[r2SCAN molecular dynamics] amorphous HfO2 surface with 6.7 nm⁻² OH, modified by OH→Cl replacement at 3.3 nm⁻², recoil ejection of HfCl from the surface, outward-normal kick to the whole HfCl group incl. shared ligands, 5 Hf-O, 1 Hf-Cl and 1 Cl-Hf bonds to the surface, Hf 3.39 Å below the highest atom, 1.19 nm² cell, 0 K (remark: not checked against measurements; may be off, as the trajectory didn't conserve energy well; a learned potential made the glass): estimated outward translational kinetic energy of emitted HfCl2(OH)2 far from the surface, given a recoil of 14.33 eV = 0.19 eV